DFT results

| compound | symmetry | theory | result |
|---|---|---|---|
| K2NpS3 | C2/m | r²SCAN+rVV10 shifted to the HSE06 gap | theoretical onset above band gap 0.02 eV; onset of direct absorption at 10 per μm 2.68 eV; direct absorption at 589 nm 0.00 per μm; efficiency of an ideal solar cell 0.5 μm thick by direct absorption 9.9 % |
| ScGeTaO6 | P42nm, tetragonal | r²SCAN | shear modulus 115 GPa; Young's modulus 296 GPa; Poisson ratio 0.28; density 6.64 g/cm³; hydrostatic bulk modulus 222 GPa; universal anisotropy index 1.2 |
| RbMnH4 | C2/m, monoclinic | r²SCAN | nearest neighbours (Mn–H) 1.72 Å; nearest neighbours (Rb–H) 2.84 Å |
| VF3 | C2/c | r²SCAN+U | electrons per atom (filled shells, V 3d) 2.9; band centre from the valence band top (filled shells, V 3d) -2.51 eV; electrons per atom (filled shells, F 2p) 5.6; band centre from the valence band top (filled shells, F 2p) -5.05 eV |